Crystal & Space group & System & Theory & Remark & Surface energy [J m⁻²] \\
\hline
VSnS₄ & Imma & (110) face, 4.9 Å thin film & r2SCAN+rVV10 & doubtful: it includes the strain energy of another functional's geometry & 0.40 \\